DFT results

Within DFT-PBEsol, Au substituting for Cu in Cu [Fm-3m] (1 in 27) (remark: doubtful: it includes the strain energy of another functional's geometry) is found to have an energy of substitution of 0.01 eV.
Within DFT-PBE, Mo5As4 [I4/m] is found to have an enthalpy of formation of -0.27 eV per atom.